Rh_Ta in a-Ir₄₅Ta₅₅, avg. over sites; RPBE on r2SCAN geometries (remark: not checked against measurements; a learned potential made the glass; only 2 sites gave a value; sites were chosen for an easy hop of the host's atom); binding energy to a neighbouring Ta vacancy (positive if they attract): -0.66 eV; barrier to hop into a neighbouring Ta vacancy: 0.47 eV
clean Pt(111) surface, reaction Ru(tmm)(CO)3 → Ru(tmm)(CO)2* + CO* (Ru(tmm)(CO)3 = tricarbonyl(trimethylenemethane)ruthenium) at a full inhibitor layer of aniline (bound by aniline → aniline*; 1.8 per nm²), less one molecule per cell,, in-plane cell area 1.67 nm²; r2SCAN+rVV10; Bader charge of the reacting Ru atom at the transition state: 0.69 e; Bader charge of the reacting C atom at the transition state: 1.01 e